Sc2BiO4Cl in P4/mmm, substitutional P on the O site (P_O), dopant: P, 6.25% by PBEsol -> computed widest gap near the Fermi level 0.958 eV, computed gap between filled and empty levels 0.315 eV
antifluorite lithium sulfide(110) in Fm-3m, t_film = 6.0 Å by r2SCAN -> ionization energy 5.57 eV
HfSnSeS3, isolated sheet by PBEsol -> energy of mixing from HfSnSe4 and HfSnS4 as such sheets 10.91 meV/atom
NbC in F-43m, (110) surface, 8.6 Å film by SevenNet-l3i5 (machine-learned potential) -> surface energy 1.66 J/m2; vs experimental value: NbC (Fm-3m): mean surface energy = 2.35 J/m²